Calculated properties

DFT (PBEsol) gives Fe4S5 [Cmcm] a formation energy of -0.36 eV/atom.
DFT (r2SCAN) predicts that BaSnHf2O6 [Fm-3m] has a volume of 14.3 Å³/atom.
DFT (LDA) gives TaIrCo4 [F-43m] (remark: doubtful) a formation energy of -0.24 eV/atom.
DFT (PBEsol) gives Mg2InBi5 [I4/mmm] a density of 8.947 g/cm³, a mean distance to the nearest neighbour of 3.391 Å, a lattice constant a of 6.899 Å, a lattice constant c of 9.424 Å and a mean distance from the Mg site to its 12 nearest neighbours of 3.411 Å.
DFT (PBEsol) predicts that Pt5S5O3 [Cm] has a formation energy of -0.31 eV/atom.
DFT (LDA) gives CaIn3 [Pm-3m] (remark: doubtful) a density of states within about 0.2 eV of the Fermi level of 0.441 states/eV per atom and a mean Fermi velocity of 8.423 10⁵ m/s.
hybrid DFT (HSE06) gives Ag2AlInO4 [P2/m] a formation energy of -1.49 eV/atom.
optPBE-vdW predicts that Ni3Au2CuSn2 [Pm] (+2.4% strain applied along the [100] axis) has a density of states within about 0.2 eV of the Fermi level of 0.564 states/eV per atom.
rMS-RPBEl predicts that YMn2PbSi [I4mm] (on the lattice of YMn2GeSi) has a magnetic moment of 0.74 μB/atom.
PBEsol+DMFT gives FeCo3Pd3 [Imm2] a theoretical band gap of 0.00 eV.
r²SCAN+rVV10 gives CBr2S4 [Pna21] a density of 3.027 g/cm³, a mean distance to the nearest neighbour of 1.981 Å, a lattice constant a of 20.57 Å, a lattice constant b of 4.021 Å, a lattice constant c of 7.959 Å and a mean distance from the S site to its first shell of neighbours of 1.866 Å.
r²SCAN+D3(BJ) gives LiCdCl3 [C2/m] (remark: doubtful) a hole mass (harmonic mean over directions) of 1.613 m_e.